crystal; symmetry; system; functional; remark; result
InPtAl5; P4/mmm; -; r²SCAN-L; -; density of states within about 0.2 eV of the Fermi level 0.400 states/eV per atom
Li3Zn; I4/mmm; -; r²SCAN; -; "density of states within about 0.2 eV of the Fermi level 0.367 states/eV per atom; mean Fermi velocity 8.923 10⁵ m/s"
Si5C; P3m1; -; WC; -; density of states within about 0.2 eV of the Fermi level 0.117 states/eV per atom
In2AlNAs2; P3m1; using the In2AlNSb2 cell parameters; MS0; -; density of states within about 0.2 eV of the Fermi level 0.118 states/eV per atom
rock salt TaC; Fm-3m; -; LDA; -; "density of states within about 0.2 eV of the Fermi level 0.305 states/eV per atom; mean Fermi velocity 9.650 10⁵ m/s"
ZrPtPd2; P4/mmm; -; r²SCAN+rVV10; doubtful: the average over energy may be far from the value at the Fermi level itself, and can even change the other way; "density of states within about 0.2 eV of the Fermi level 0.253 states/eV per atom; mean Fermi velocity 3.152 10⁵ m/s"
HfAu4; I4/m; -; LDA (VWN); -; density of states within about 0.2 eV of the Fermi level 0.274 states/eV per atom
CaPdRhP2; I-4m2; -; PBEsol; -; "density of states within about 0.2 eV of the Fermi level 0.507 states/eV per atom; shear modulus (Hill average) 48.79 GPa; Young's modulus (Hill average) 131.2 GPa; elastic constant C11 207.7 GPa; elastic constant C12 74.88 GPa; elastic constant C13 118.8 GPa"